First-principles data

Crystal	Space group	Method	Result
La8Ru2Ir3	C2/m	r2SCAN	states at Fermi level with spin-orbit coupling 0.54 per eV per atom; cohesive energy with spin-orbit coupling 5.27 eV/atom
Co5Ni6Rh	Cmmm	r2SCAN	nearest neighbours (Co–Co) 2.38 Å; nearest neighbours (Ni–Ni) 2.44 Å; nearest neighbours (Co–Rh) 2.50 Å